{"formula": "trigonal AlCuPt", "sg": "P-3m1", "xc": "r²SCAN+SOC", "mean density of states in a window of roughly ±0.2 eV centred on EF [states/eV per atom]": 0.303}
{"formula": "triclinic AsGe2P2SbZn2", "sg": "P1", "xc": "r2SCAN meta-GGA", "calculated band gap [eV]": 0.81}
{"formula": "tetragonal Ni2Si2Ta", "sg": "I4/mmm", "xc": "DFT-LDA", "mean density of states in a window of roughly ±0.2 eV centred on EF [states/eV per atom]": 0.466}
{"formula": "CsLiHfBr4Cl2", "sg": "C2", "xc": "AM05", "remark": "doubtful", "average electron effective mass [m0]": 2.84}
{"formula": "GaAl5N6", "sg": "P3m1", "xc": "HSE06 hybrid DFT", "calculated minimum direct band gap [eV]": 4.601}
{"formula": "Ag2GaBS4", "sg": "I-4", "xc": "PET-OMat-S (machine-learned potential)", "average volume per atom [Å3/atom]": 19.1}
{"formula": "hcp titanium", "case": "-0.8% uniaxial strain along [1-100]", "xc": "PBEsol+DMFT", "largest long-lived d-shell local moment in the paramagnetic state [μB]": 0.121, "largest instantaneous d-shell moment m_inst [μB]": 1.676, "quasiparticle mass renormalisation": 1.204}
{"formula": "YAuSi", "sg": "P63mc", "xc": "r2SCAN meta-GGA", "frequency of the lowest Γ-point optical mode (negative values denote imaginary frequencies) [1/cm]": 42.31}
{"formula": "BeZnGeSiAs4", "sg": "I-4", "xc": "WC", "remark": "doubtful: it includes the strain energy of another functional's geometry", "ΔHf [eV/atom]": -0.16}
{"formula": "MoSnO4", "sg": "P213", "case": "-1.5% biaxial strain in the (001) plane", "xc": "r2SCAN meta-GGA", "frequency of the lowest Γ-point optical mode (negative values denote imaginary frequencies) [1/cm]": 53.78, "⟨ε∞⟩": 4.459, "direction-averaged n(0)": 2.111}
{"formula": "cubic HfRh2Zn", "sg": "Fm-3m", "case": "on the lattice of HfAu2Zn", "xc": "HISS", "mean density of states in a window of roughly ±0.2 eV centred on EF [states/eV per atom]": 0.156, "mean Fermi velocity ⟨vF⟩ [10⁵ m/s]": 4.908}
{"formula": "tetragonal Au2Ti3W", "sg": "P4/mmm", "xc": "DFT-LDA", "remark": "doubtful", "total magnetic moment per atom [μB/atom]": 0.00}
{"formula": "trigonal S2TeZn3", "sg": "P3m1", "xc": "Stillinger-Weber (force field)", "remark": "without LO-TO splitting", "top zone-centre optical mode [1/cm]": 445}
{"formula": "trigonal Pt2S2Se4Zr", "sg": "P3m1", "case": "+3% shear strain between [11-20] and [1-100]", "xc": "rVV10", "frequency of the lowest Γ-point optical mode (negative values denote imaginary frequencies) [1/cm]": 24.67}
{"formula": "NaLuRuH6", "sg": "F-43m", "xc": "r2SCAN meta-GGA", "average volume per atom [Å3/atom]": 9.1}
{"formula": "tetragonal F2FeO2Sr2", "sg": "I4/mmm", "xc": "PET-OMat-S (machine-learned potential)", "remark": "without LO-TO splitting", "top zone-centre optical mode [1/cm]": 481}